Computed values

Calculations on Pd at the Ru/TiN coincidence phase boundary, (0001) plane of Ru against the N-terminated (111) plane of TiN (solute replacing Ru, d = 0.8 Å from the interface plane, solute density 1/1.01 nm⁻², coincidence cell 16:13, twist 13.9°, ε(TiN) = 0.3%, 0.3%) with r²SCAN (remark: not checked against measurements; an idealized interface, with no sites tried inside the TiN) yield a segregation energy ΔE_seg from a bulk Ru substitutional site (negative if bound) of -0.36 eV.